Calculated properties

Cu(IO3)2 (P21) by r2SCAN and HSE06 → largest longitudinal e 1.35 C/m², largest longitudinal d 45.6 pC/N, largest shear d 40.8 pC/N, size of hydrostatic d 37.0 pC/N, largest longitudinal g 438 mV m/N, largest thickness coupling k2 42.1 %
In2O6TiZn (R3) by DFT (r2SCAN) → largest longitudinal e 3.81 C/m², largest longitudinal d 22.9 pC/N, largest shear d 37.9 pC/N, size of hydrostatic d 26.9 pC/N, largest longitudinal g 93.5 mV m/N, largest thickness coupling k2 26.9 %